DFT results

When Al2O3 covered by Be3Tl is calculated with r2SCAN (remark: a learned potential made the glass; this method failed a lab check: effective work function on HfO₂), the effective work function is 3.65 eV.
We ran r2SCAN on Al2O3 covered by HfLa (remark: a learned potential made the glass; this method failed a lab check: effective work function on HfO₂) and found that its effective work function is 3.42 eV.
When HfO2 covered by Ti3Fe is calculated with r2SCAN (remark: a learned potential made the glass; this method failed a lab check: effective work function on HfO₂), the effective work function is 3.52 eV.
We ran r2SCAN on ZrO2 covered by GaPb (remark: a learned potential made the glass; this method failed a lab check: effective work function on HfO₂) and found that its effective work function is 4.09 eV.
When ZrO2 covered by Lu3Tc is calculated with r2SCAN (remark: a learned potential made the glass; this method failed a lab check: effective work function on HfO₂), the effective work function is 3.58 eV.
When AgTi on amorphous Al2O3 is calculated with r2SCAN (remark: a learned potential made the glass; this method failed a lab check: effective work function on HfO₂), the effective work function is 3.81 eV.
We ran r2SCAN on Pd on amorphous HfSiO4 (remark: a learned potential made the glass; this method failed a lab check: effective work function on HfO₂) and found that its effective work function is 5.35 eV.
When ZrO2 covered by W3Hf is calculated with r2SCAN (remark: a learned potential made the glass; this method failed a lab check: effective work function on HfO₂), the effective work function is 3.94 eV.
When GaPt on amorphous SiO2 is calculated with r2SCAN (remark: a learned potential made the glass), the effective work function is 4.34 eV, the vacuum work function of the separated metal slab is 4.57 eV and the unrelaxed W_sep is 0.132 J m-2.
When Al2O3 covered by Sr3Pt is calculated with r2SCAN (remark: a learned potential made the glass; this method failed a lab check: effective work function on HfO₂), the effective work function is 3.15 eV.
When HfSiO4 covered by HfNi is calculated with r2SCAN (remark: a learned potential made the glass; this method failed a lab check: effective work function on HfO₂), the effective work function is 3.98 eV.
We ran r2SCAN on Y on amorphous ZrO2 (remark: a learned potential made the glass; this method failed a lab check: effective work function on HfO₂) and found that its effective work function is 3.57 eV.
When V3Ta on amorphous SiO2 is calculated with r2SCAN (remark: a learned potential made the glass), the effective work function is 3.84 eV, the vacuum work function of the separated metal slab is 3.80 eV and the unrelaxed W_sep is 2.30 J m-2.
When SiO2 covered by RuSn is calculated with r2SCAN (remark: a learned potential made the glass), the effective work function is 4.37 eV, the vacuum work function of the separated metal slab is 4.43 eV and the unrelaxed W_sep is 0.043 J m-2.
We ran r2SCAN on TlSi on amorphous Al2O3 (remark: a learned potential made the glass; this method failed a lab check: effective work function on HfO₂) and found that its effective work function is 4.09 eV.
We ran r2SCAN on Al2O3 covered by BaSn (remark: a learned potential made the glass; this method failed a lab check: effective work function on HfO₂) and found that its effective work function is 3.30 eV.